## Co4 Fe1 Ni3 (P-4m2), neutral nickel-on-iron antisite, 32-atom cell, from the pure elements
PBEsol results
defect formation enthalpy ΔHf: 0.24 eV

## Ba2 La1 O6 Ta1 (R-3), neutral barium monovacancy, 40-atom cell, from the pure elements
PBE results
remark: doubtful: it includes the strain energy of another functional's geometry
defect formation enthalpy ΔHf: 7.53 eV

## Ge1 Si1 (Cm), neutral silicon monovacancy (site 5 of 5), 30-atom cell, Si-rich
MACE-MPA-0 (machine-learned potential) results
defect formation enthalpy ΔHf: 2.26 eV

## Ge1 Sb2 Se2 Te2 (R3m), neutral selenium monovacancy (next to 3 Sb), 28-atom cell, from the pure elements
LDA results
remark: doubtful: it includes the strain energy of another functional's geometry
defect formation enthalpy ΔHf: 1.63 eV